{"compound": "adsorbate-free cubic-phase TaN(100) with structural distortion", "system": "Co atom (bonded to 5 C; one of 2 alike) of intact adsorbed dicobalt hexacarbonyl tert-butylacetylene, surface coverage 0.65 nm⁻²", "method": "RPBE ΔSCF on r2SCAN+rVV10 geometries", "remark": "its lab check passed, but had no case like this; the thin slab distorts; the surface is metastable, as it has a lower form; a lower magnetic state wasn't used; partly dissociated, with a bond stretched by over 18%; the slab is probably too thin, so it may be 0.4 eV off; its calibration, in a metal, may not carry over; less sure for a transition metal in a compound", "core-level Co 2p3/2 binding energy (from the Fermi level, calibrated to one measured line) [eV]": 779.93}